W (wolfram) in Im-3m, adsorbed atomic N on the (110) surface, unreconstructed vicinal (5 4 -1) surface, steps along [1-11], terrace width 11.6 Å, one N atom per 8.2 Å of step length by r²SCAN+rVV10 on rescaled PBEsol geometries (remark: this method missed its lab check) -> terrace-to-step segregation energy (lowest-energy site on each, positive for enrichment at steps) -0.09 eV, step energy change Δβ per unit length (N moved from terrace to step) 11 meV/Å, dilute-limit Boltzmann estimate of log10(best step site occupancy/best terrace site occupancy) at 25 °C -1.5, dilute-limit Boltzmann estimate of log10(best step site occupancy/best terrace site occupancy) at 200 °C -1.0, dilute-limit Boltzmann estimate of log10(best step site occupancy/best terrace site occupancy) at 400 °C -0.7
Mo (molybdenum) in Im-3m, solute Pt on the (110) surface, unreconstructed vicinal (5 4 -1) surface, steps along [1-11], terrace width 11.5 Å, one Pt atom per 8.1 Å of step length by RPBE on rescaled PBEsol geometries (remark: the same calculation in r2SCAN+rVV10 missed its lab check) -> terrace-to-step segregation energy (lowest-energy site on each, positive for enrichment at steps) 0.24 eV, step energy change Δβ per unit length (Pt moved from terrace to step) -29 meV/Å, dilute-limit Boltzmann estimate of log10(best step site occupancy/best terrace site occupancy) at 25 °C 4.0, dilute-limit Boltzmann estimate of log10(best step site occupancy/best terrace site occupancy) at 200 °C 2.5, dilute-limit Boltzmann estimate of log10(best step site occupancy/best terrace site occupancy) at 400 °C 1.8